Calculated properties

Calculations on rhombohedral Si₃Ge₇ (space group R3m) (+2% biaxial strain in the (0001) plane) with B1WC yield a calculated smallest direct gap of 0.757 eV. With TASK, we obtain for Cd2Pb2SeTe3 (space group R3m) a calculated smallest direct gap of 2.191 eV. Calculations on monoclinic NbLaSe₄ (space group P2/c) with HSE yield a calculated smallest direct gap of 1.337 eV. With r²SCANh, we obtain for tetragonal InNaTe₂ (space group I-42d) a calculated smallest direct gap of 2.290 eV. Calculations on rhombohedral WYN₃ (space group R3c) with WC yield a calculated smallest direct gap of 1.700 eV. Calculations on PtGeSe (space group Pca21) with HLE17 (remark: doubtful: the gap is so narrow that the bands may be crossed or inverted) yield a calculated smallest direct gap of 0.512 eV. With DD-PBE0, we obtain for orthorhombic CdFr₂Te₂ (space group Ibam) a calculated smallest direct gap of 2.888 eV. Calculations on trigonal GaSc₂Y₃N₆ (space group P3m1) (on the lattice of Y3Sc2InN6) with HSE yield a calculated smallest direct gap of 2.001 eV. Calculations on rhombohedral KNbO3 (space group R3m) (-1% biaxial strain in the (0001) plane) with HSE yield a calculated smallest direct gap of 4.434 eV. With GGA-PBEsol, we obtain for ZnSiN2 (space group P3m1) (+1.5% uniaxial strain along [11-20]) a calculated smallest direct gap of 0.681 eV. Calculations on trigonal Mg₃STe₂ (space group P-3m1) with vdW-DF-cx yield a calculated smallest direct gap of 1.275 eV. Calculations on rhombohedral Sc₆TeO₁₂ (space group R-3) with HSE03 yield a calculated smallest direct gap of 5.147 eV. Calculations on SrCa5O6 (space group C2/m) (-1% biaxial strain in the (001) plane) with HISS yield a calculated smallest direct gap of 6.328 eV. Calculations on trigonal Zn₇CdS₇Se (space group P3m1) with HSE yield a calculated smallest direct gap of 1.842 eV. Calculations on rhombohedral Mg₂NH (space group R-3m) with TM yield a calculated smallest direct gap of 2.009 eV. Calculations on SnCd3Te4 (space group I-42m) with r²SCAN yield a calculated smallest direct gap of 1.700 eV. With optB88-vdW, we obtain for Ga2AlB2N5 (space group Imm2) (at 6 GPa) a calculated smallest direct gap of 3.045 eV. With HISS, we obtain for trigonal SnGaSe₃ (space group P-31m) (+0.75% biaxial strain in the (0001) plane) a calculated smallest direct gap of 1.255 eV. With DD-RSH-CAM+SOC, we obtain for tetragonal MgBa₂S₂I₂ (space group I4/mmm) a calculated smallest direct gap of 4.320 eV. Calculations on monoclinic GaIn₃As₃Sb (space group Pm) with r²SCAN+SOC (remark: doubtful: the gap is so narrow that the bands may be crossed or inverted) yield a calculated smallest direct gap of 0.036 eV. Experimentally, AlP (zincblende, F-43m) has a smallest direct gap of 3.62 eV (300 K, excitonic gap, photoluminescence). With r²SCAN0, we obtain for 2H-aluminium phosphide a calculated smallest direct gap of 4.234 eV. In the lab, unstrained TaLa3O7 (orthorhombic weberite, Cmcm) shows a band gap of 4.6 eV. With BLYP, we obtain for weberite-type TaLa₃O₇ (-1% uniaxial strain along [010]) a calculated smallest direct gap of 3.645 eV. With HSEsol, we obtain for tetragonal YTeBr (space group P4/nmm) (on the lattice of YTeCl) a calculated smallest direct gap of 1.090 eV. Experiment gives AgAlSe2 (I-42d) a band gap of 2.55 eV (chalcopyrite). With evGW0@PBEsol, we obtain for chalcopyrite silver aluminum diselenide a calculated smallest direct gap of 2.355 eV. Calculations on K2GeCl6 (space group I4/m) (+4.5% shear strain between [100] and [001]) with HSE yield a calculated smallest direct gap of 3.372 eV. Calculations on CsRb3TeHI (space group Imm2) (+1.5% shear strain between [100] and [010]) with DD-PBE0 yield a calculated smallest direct gap of 3.901 eV. With HSE, we obtain for trigonal Rb₆Te₂SeS (space group P3) a calculated smallest direct gap of 2.708 eV. When Al0.5In0.5N (alloy, wurtzite, P63mc) is measured, the optical gap is 2.56 eV (film, sputtered on sapphire, degenerate n-type 10^20-10^21 cm-3, Burstein-Moss shifted). With r²SCAN, we obtain for trigonal AlInN₂ (space group P3m1) a calculated smallest direct gap of 1.379 eV. Calculations on monoclinic sulfur(IV) oxide (space group P2₁) (at 3 GPa) with DD-r²SCANH yield a calculated smallest direct gap of 6.540 eV. In the lab, unstrained LiNbO3 (R3c) shows a smallest direct gap of 3.9 eV (single crystal, 298 K, direct transition). With HSE, we obtain for ferroelectric LiNbO3 (space group R3c) (-0.5% biaxial strain in the (0001) plane) a calculated smallest direct gap of 5.117 eV. With r²SCAN+D3(BJ)-ATM, we obtain for tetragonal OsRbCsO₄ (space group I-4) a calculated smallest direct gap of 1.889 eV. With HSEsol, we obtain for rhombohedral Pd₂Ti₂GeSi (space group R3m) (+1.2% biaxial strain in the (0001) plane) a calculated smallest direct gap of 1.605 eV.